[r2SCAN+U] WMnCeNaO6 (R3m, no. 160): valence-band hole effective mass within the ab plane = 0.95 m₀, hole effective mass along the c axis = 0.96 m₀
[r2SCAN meta-GGA] ordered ZnSe0.2S0.8 (P3m1, no. 156): valence-band hole effective mass within the ab plane = 0.65 m₀
[r2SCAN+rVV10] C16H16I2O14Zn2 (C2): hole effective mass along the b axis = 4.3 m₀, m*_h (8° off [10−1]) = 6.9 m₀, m*_h (5° off [101]) = 15 m₀
[r2SCAN meta-GGA] PaAcSi2O8 (I-4m2, no. 119): valence-band hole effective mass within the ab plane = 1.0 m₀, hole effective mass along the c axis = 7.5 m₀
[r2SCAN+rVV10] anti-Ruddlesden-Popper Sr4P2O: valence-band hole effective mass within the ab plane = 1.5 m₀, hole effective mass along the c axis = 0.80 m₀
[r2SCAN+rVV10] AlNaK2P2 (Ibam, no. 72): hole effective mass along the c axis = 0.95 m₀, hole effective mass along a = 2.4 m₀
[r2SCAN+U] MoSn2Ba3O9 (C2/m, no. 12): hole effective mass along the b axis = 3.2 m₀, hole effective mass along the c axis = 5.0 m₀, hole effective mass along a = 14 m₀
[r2SCAN+rVV10] Cs4Zr6BBr17 (P-421m): valence-band hole effective mass within the ab plane = 4.0 m₀, hole effective mass along the c axis = 15 m₀
[r2SCAN+U] VAgLi2Cl6 (R3, no. 146): valence-band hole effective mass within the ab plane = 6.5 m₀, hole effective mass along the c axis = 6.0 m₀
[r2SCAN+U] Mg3Mn2Si4O14 (C2/c): m*_h (13° off [10−1]) = 16 m₀, m*_h (21° off [101]) = 27 m₀, hole effective mass along the b axis = 49 m₀
[r2SCAN+rVV10] C12H11NO6 (P-1, no. 2): hole effective mass at 18° from the normal to the ac plane = 7.3 m₀, m_h* (18° from a) = 11 m₀
[r2SCAN meta-GGA] VUNaO6 (P2_1/c, no. 14): hole effective mass along the b axis = 2.4 m₀, m_h* (2° from a) = 3.0 m₀, effective hole mass along a direction tilted 2° from the normal to the a–b plane = 6.2 m₀
[r2SCAN+rVV10] ThGaRbBr6 (P-31c, no. 163): valence-band hole effective mass within the ab plane = 16 m₀, hole effective mass along the c axis = 29 m₀
[r2SCAN+rVV10] MnHg2Cs2Cl4 (I4/mmm, no. 139): valence-band hole effective mass within the ab plane = 0.82 m₀, hole effective mass along the c axis = 2.0 m₀
[r2SCAN+rVV10] C13H19Cl2NO (P-1, no. 2): m*_h (5° off [11−1]) = 6.1 m₀, m*_h (25° off [1−11]) = 14 m₀
[r2SCAN meta-GGA] RuFr2F6 (P-3m1, no. 164): valence-band hole effective mass within the ab plane = 33 m₀